Crystal  Space group  System  Method  Remark  Formation energy per atom [eV per atom]
Bi2SeTe2  -  sheet  PET-OMat-S (machine-learned potential)  -  -0.26
Co6HfSiGe5  No. 183  -  PET-OMat-S (machine-learned potential)  -  -0.33
SbB5N6  No. 38  -  revPBE  doubtful: it includes the strain energy of another functional's geometry  -0.32
intermetallic CoCu  No. 129  -  r2SCAN  doubtful: it includes the strain energy of another functional's geometry  0.08
HfTiGe2  R-3m  -  PET-OMAD-S (machine-learned potential)  -  -0.60
Ni2In3Al  Cmmm  -  AM05  -  -0.08
IrPtNi6Si8 (iridium platinum nickel silicide)  No. 6  -  MACE-MPA-0 (machine-learned potential)  -  -0.55
Cu2GaBiSe4 (copper gallium bismuth selenide)  No. 82  -  PBEsol  -  -0.27
GaInO3 (gallium indium oxide)  No. 160  -  PBEsol  -  -1.51
PbGe2SiO8  No. 3  -  PBE  -  -1.57
Zn3SiS  No. 156  -  MACE-MPA-0 (machine-learned potential)  -  -0.09
RbSrBr2I  No. 123  -  PBE  -  -1.94
HfTi3Si8  Amm2  -  PBEsol  -  -0.65
intermetallic Ni7Al2Ga2  No. 187  -  PBEsol  doubtful: it includes the strain energy of another functional's geometry  -0.36
BaAl2HfO6 (barium aluminum hafnium oxide)  No. 121  -  WC  doubtful: it includes the strain energy of another functional's geometry  -3.09
Sr2ZrTiO6 (strontium zirconium titanium oxide)  No. 38  -  PBE  doubtful: it includes the strain energy of another functional's geometry  -3.18